First-principles data

| formula | space group | case | functional | remark | result |
|---|---|---|---|---|---|
| Sr$_3$Ge$_2$B$_6$O$_{16}$ | #2 | oxygen-site vacancy, crystallographic site 2i, (x, y, z) = (0.33, 0.93, 0.2) | r²SCAN with HSE06 band edges | further charges may be stable | transition level (2+/0) above E$_v$ 3.82 eV; transition level (2+/0) below E$_c$ 2.79 eV |
| (0 0 1)-oriented In$_2$AlSb$_3$ surface | #119 | terminated by a half-occupied layer of In, with Sb and In beneath, from the bulk band edges | r²SCAN+rVV10 | - | conduction band minimum below the vacuum level 3.80 eV |
| ordered zinc blende InGaAs$_2$ | - | oxygen interstitial migration, charge state 0 | HSE06 | - | (0 0 1) in-plane migration barrier 1.66 eV |
| Ba$_2$In | #62 | isolated Si impurity | r2SCAN | it replaces In; with a chemical potential of -1.0 eV for the replaced atom | heat of solution with respect to the pure elemental solute -0.87 eV |